{"formula": "Mg-substituted polar orthorhombic Hf0.5Zr0.5O2 with Mg on 3.12% of cation sites and 1.56% of the O sites vacant to compensate it", "case": "epitaxially strained to the (111) plane of the polar phase at 0% biaxial strain, in its own lowest-energy orientation, single Zr16Hf15MgO63 SQS", "xc": "PBEsol", "remark": "not checked against measurements", "energy referenced to the polar Pca21 film [meV per formula unit]": 0.0}
{"formula": "hydrogenated amorphous silicon carbide (a-SiC:H, 42 at.% H, Si40C44H60 cell)", "case": "reaction Si-C + H2O → Si-OH + H-C of one molecule with one Si-C bond, at one 1.9 Å bond picked as typical, with the attacked Si bonded to 4 C, and the leaving C to 2 H and 2 Si at angles of 106°, 108° and 109° to the bond, with the molecule beside it, before it reacts", "xc": "r2SCAN+rVV10", "remark": "the glass is a bond-switching model", "atoms-in-molecules (AIM) charge on the Si undergoing attack [e]": 2.76, "atoms-in-molecules (AIM) net charge of the leaving carbon [e]": -1.40, "net atomic charge of the molecule's O from Bader analysis [e]": -1.24, "net atomic charge of the transferred H from Bader analysis [e]": 0.61}
{"formula": "H2PO4⁻ attack on a Si(OSiH3)(OH)2-OSiH3 cluster representing SiO2 with Si–O bond rupture in aqueous medium", "case": "3 additional explicit H₂O, etchant at 1 mol L⁻¹, associative reaction path", "xc": "ωB97M-V/C-PCM//B3LYP-D4", "remark": "this method missed its lab check", "free energy of activation ΔG_act (25 °C, max. rise from reactants or any prior minimum) [kJ/mol]": 50.4, "base-10 logarithm of the per-bond Eyring rate in s⁻¹ at 25 °C and an etchant concentration of 1 mol L⁻¹": 4.0}
{"formula": "bare amorphous InGaZnO4 substrate", "case": "O atom (bonded to H and O, and to Zn of the surface; donating an H bond to O) of intact adsorbed H2O2, surface coverage 0.86 nm⁻²", "xc": "r2SCAN on r2SCAN+rVV10 geometries", "remark": "one small patch, and a learned potential made the glass; at best metastable, as a reacted form is lower", "Q_Bader of O (ground state) [e]": -0.74}
{"formula": "gas-phase dissociative ionization e⁻ + GaMe2(NMe3) → GaMe(NMe3) + CH3⁺ + 2 e⁻", "xc": "PBE0-D3(BJ)//ωB97X-D3(BJ)", "remark": "not checked against measurements", "thermochemical reaction threshold ΔE(0 K) [eV]": 11.68}
{"formula": "gas-phase reaction Hf(MeCp)2(CH3)2 + SiH3OH → Hf(OSiH3)(MeCp)2(CH3) + CH4", "case": "second reactant: a molecular model of a lone silanol, in its smallest model; surface modeled: silica", "xc": "PBE0-D3(BJ)//ωB97X-D3(BJ)", "remark": "not checked against measurements", "molar reaction enthalpy Δ_rH at T = 298 K [kJ/mol]": -191.3}
{"formula": "bulk cubic P-43m ZrO2", "xc": "one-shot HSE06 on r2SCAN+rVV10 orbitals and geometries", "remark": "not checked against measurements", "E − E(bulk monoclinic P21/c) [meV per cation]": 126.6}
{"formula": "gaseous RuO2Br2", "case": "name: dibromodioxoruthenium", "xc": "ωB97X-D3(BJ)", "distance from the ruthenium centre to a ligand oxygen atom [Å]": 1.640, "distance from the ruthenium centre to a ligand bromine atom [Å]": 2.352, "Br–Ru–Br angle [deg]": 91, "angle subtended at Ru by Br and O [deg]": 107, "O–Ru–O angle [deg]": 130}